Within HISS, the N_O defect in a-In-Ga-Zn-O with a cation ratio of In:Ga:Zn = 2:3:1 (O site with Ga–O = 1.83 Å and In–O = 2.01, 2.33 Å before defect formation, EF = E_CBM, chemical potentials from ½N₂ and ½O₂) (remark: a learned potential made the glass; not checked against measurements, and a related check on crystals missed; one site in one model) is found to have a defect formation energy E^f[X^q] for q = +1 of 6.48 eV and a defect formation energy E^f[X^q] for q = -1 of 3.41 eV.